Computed values

rev-vdW-DF2 predicts that the Ir(acac)3 adsorbate on the (111) face of Ir bearing an adlayer of 15.5 zinc atoms per square nanometer (1.61 nm² cell, acac: acetylacetonate) (remark: this method missed its lab check on clean surfaces; the clean surface was searched harder than the layer; it binds differently on the clean surface) has an E_ads − E_ads(clean surface), positive if weaker of 1.72 eV.

r2SCAN+rVV10//rev-vdW-DF2 gives CH3OH on Ru(0001) in the presence of preadsorbed acac (2.5 ligands/nm²) (1.59 nm² cell, acac: acetylacetonate) (remark: the same calculation in rev-vdW-DF2 missed its lab check on clean surfaces; the clean surface's cell may differ in width) an E_ads − E_ads(clean surface), positive if weaker of -0.09 eV.